According to the study of doping limits (r2SCAN+rVV10, against HSE06's band edges), AlZnSbTe in P3m1, no. 156 has a lowest Fermi level attainable by p-type doping, referenced to the VBM of 0.23 eV, a CBM energy minus n-type Fermi-level pinning energy of 0.91 eV and a lesser of the p-type doping limit above E_V and the n-type doping limit below E_C of 0.23 eV. At the DFT-r2SCAN level, Sc₁₆PbGe₁₅O₅₆ in R-3m, no. 166 shows a magnetic moment per atom of 0.00 μB/atom. At the DFT-r2SCAN level, Mn₂La₂O₃Se₂ in I4/mmm, no. 139 shows a bulk modulus of 83 GPa. At the DFT-r2SCAN level, the (10-10) surface of LuNi4B in P6/mmm (no spin) shows a surface energy γ of 2.25 J/m2. At the r2SCAN+rVV10 level, filled skutterudite Pt₄BaGe₁₂ shows a bulk modulus of 114 GPa. According to r2SCAN+rVV10, HfTeSe₄ in P2/m, no. 10 has a ΔE_f of -0.76 eV/atom. At the r2SCAN+rVV10 level, GaGeS₃ in P-31m, no. 162 shows a density ρ of 3.84 g/cm3, an energy relative to the most stable decomposition products of 100 meV/atom and a crystal binding energy relative to isolated atoms of 3.75 eV/atom. At the G0W0@r2SCAN, before the exciton level, orthorhombic BiSbSe₃ in Pnma, no. 62 shows a computed G0W0 band gap without excitonic effects of 1.44 eV.